Q: What does r2SCAN+U give for orthorhombic Sr2UO4 in Pbam?
A: The average volume per atom is 16.4 Å³/atom.